Q: What does PBEsol ΔSCF on r²SCAN+rVV10 geometries give for a surface Hf atom (bonded to 6 O, and to Co of the adsorbate; 1.1 Å below the adsorbate-free surface's top heavy atom) beside intact adsorbed CoCp(CO)2 on bare (001) surface of monoclinic HfO2 (coverage 0.95 per nm²) (remark: its lab check passed, but had no case like this; the surface is metastable, as it has a lower form; a bond of the surface opens; less sure, as electrons probably drifted into a level that the hole pulls down; less sure for a transition metal in a compound)?
A: The Hf 4f7/2 binding energy shift relative to the substrate peak is -0.20 eV.